Simulation summary

formula  symmetry  expt.  theory  formation enthalpy [eV/atom]
MoMnP$_{2}$  P6$_{3}$/mmc  -  r²SCAN  -0.6
NiZrI$_{6}$  R3  -  r2SCAN+rVV10  -0.8
cubic Laves phase HoAl$_{2}$  -  -  GGA-PBEsol  -0.5
CaTa$_{2}$O$_{6}$  Aea2  -  r²SCAN  -3.3
Rb$_{2}$CoSe$_{2}$F  P-3m1  -  r2SCAN+rVV10  -1.4
TlAlS$_{2}$  C2/c  -  GGA-PBE  -0.9
CoSn2  I4/mcm  -  GGA-PBE  0.0
CsCrH$_{2}$  I-42d  -  r2SCAN+rVV10  0.0
MoReOsAl  F-43m  -  r²SCAN  -0.2
AuCd  Fm-3m  AuCd (phase not stated): formation enthalpy -9.28 kcal/mol (298.15 K)  r²SCAN  -0.1
LuY$_{5}$Pt$_{4}$  P4/mbm  -  r²SCAN  -1.1
Rb$_{3}$Sb$_{2}$Br$_{9}$  P-3m1  -  r²SCAN  -1.3
Zr4GeSi  P4/nmm  -  r²SCAN  -0.7
CuMn$_{2}$O$_{6}$  P-31m  -  r²SCAN  -1.4
KZn2I5  C2  -  r²SCAN  -0.9
Zn3NiS4  R3m  -  r²SCAN  -0.8
PtO$_{2}$  I4$_{1}$/amd  PtO2 (phase not stated): formation enthalpy -134 kJ/mol (298 K)  HSE06+D3  -0.1
Ta$_{2}$Ni  I4/mmm  -  GGA-PBE  0.0
Y$_{2}$FeGa$_{6}$  Fm-3m  -  GGA-PBE  -0.5
MnUO$_{4}$  Cmmm  -  r2SCAN+U  -3.0
MgNi(OH)$_{6}$  R3  -  r2SCAN+rVV10  -1.3
Li$_{5}$CuS$_{3}$  I-4m2  -  r²SCAN  -1.3
PbVOF$_{5}$  Ima2  -  GGA-PBE  -2.6
MnCo$_{2}$P  I-4  -  r²SCAN  -0.4